La2InSi2 (P4/mbm, No. 127) was studied in r2SCAN meta-GGA, where its stiffness matrix element C11 equals 76.9 GPa, its stiffness matrix element C12 equals 42.2 GPa, its stiffness matrix element C13 equals 54.8 GPa, its stiffness matrix element C33 equals 123 GPa, its stiffness matrix element C44 equals 58.5 GPa and its stiffness matrix element C66 equals 47.7 GPa. Within r2SCAN meta-GGA, SrSiS3 (C2/m) is found to have a stiffness matrix element C44 of 21.6 GPa, a stiffness matrix element C55 of 22.9 GPa, a stiffness matrix element C66 of 16.1 GPa, a stiffness matrix element C15 of 9.0 GPa, a stiffness matrix element C25 of -1.1 GPa and a stiffness matrix element C35 of 12.0 GPa. Within r2SCAN meta-GGA, SrZr4(AsO4)6 (R-3, No. 148) is found to have a stiffness matrix element C15 of -1.5 GPa. Within r2SCAN meta-GGA, VWCrMn (F-43m) is found to have a stiffness matrix element C11 of 427 GPa, a stiffness matrix element C12 of 78.6 GPa and a stiffness matrix element C44 of 108 GPa. CaMgSi (P21/m) was studied in r2SCAN meta-GGA, where its stiffness matrix element C11 equals 113 GPa, its stiffness matrix element C12 equals 24.5 GPa, its stiffness matrix element C13 equals 21.4 GPa, its stiffness matrix element C22 equals 116 GPa, its stiffness matrix element C23 equals 27.3 GPa and its stiffness matrix element C33 equals 104 GPa. LaRuRhP2 (I-4m2) was studied in r2SCAN meta-GGA, where its stiffness matrix element C11 equals 280 GPa, its stiffness matrix element C12 equals 114 GPa, its stiffness matrix element C13 equals 79.7 GPa, its stiffness matrix element C33 equals 144 GPa, its stiffness matrix element C44 equals 25.7 GPa and its stiffness matrix element C66 equals 134 GPa. Within r2SCAN meta-GGA, BiBO3 (Pna2_1, No. 33) is found to have a stiffness matrix element C11 of 62.6 GPa, a stiffness matrix element C12 of 6.0 GPa, a stiffness matrix element C13 of 26.8 GPa, a stiffness matrix element C22 of 84.5 GPa, a stiffness matrix element C23 of 21.2 GPa and a stiffness matrix element C33 of 77.9 GPa. β-Cu2P2O7 (C2/m, No. 12) was studied in r2SCAN meta-GGA, where its stiffness matrix element C44 equals 88.4 GPa, its stiffness matrix element C55 equals 73.0 GPa, its stiffness matrix element C66 equals 25.4 GPa, its stiffness matrix element C15 equals 22.0 GPa, its stiffness matrix element C25 equals 41.5 GPa and its stiffness matrix element C35 equals 72.0 GPa.